Simulation summary

When the (0 1 0) Sr2Ni2Sn2N surface in C2/m (d_slab = 8.3 Å) is calculated with hybrid DFT (HSE06), the computed band gap is 0.0 eV.
When V_N^× in Zr5Si3N in P-31m (cell size N_atoms = 54) is calculated with DFT (r2SCAN), the mean outward relaxation of the nearest neighbours around the defect is 0.074 Å and the maximum host-atom displacement Δr_max is 0.086 Å.
We ran DFT (r2SCAN) on the (1 1 0) Ti5CrRh4 surface in P4/mmm (d_slab = 4.2 Å) (remark: doubtful) and found that its average DOS within approximately ±0.2 eV of the Fermi level is 1.056 states/eV per atom.
We ran BLYP on Pt_Si in pentaniobium trisilicide (Nb5Si3) in P63/mcm (x_Pt = 8.33%) and found that its average DOS within approximately ±0.4 eV of the Fermi level is 0.718 states/eV per atom.